Calculated properties

Compound; Symmetry; Functional; Largest local moment [μ_B]; Saturation magnetization [T]; Spin polarization ratio at the Fermi energy (absolute value) [%]; Energy advantage of parallel spin alignment over the best alternative arrangement [meV per magnetic atom]
HfCo5; P6/mmm; DFT-r2SCAN; 1.83; 1.14; 61; 119.1